SnWO$_{4}$ (P2$_{1}$3, #198), (110) surface, top layer SnO, then O, from the bulk band edges
functional: DFT (r2SCAN)
conduction band minimum below the vacuum level: 2.75 eV

HoVO$_{4}$ (I4$_{1}$/amd, #141), (100) surface, top layer O, then HoVO$_{2}$, from the bulk band edges
functional: DFT (r2SCAN)
remark: 4f levels left out
conduction band minimum below the vacuum level: 4.69 eV